Computed values

We ran DFT (PBEsol) on Pt3Ni3Ti4 (C2/m, No. 12) (superlattice with a 2 + 2 repeat) and found that its D(E) averaged from about 0.4 eV below to about 0.4 eV above EF is 0.768 states/eV per atom.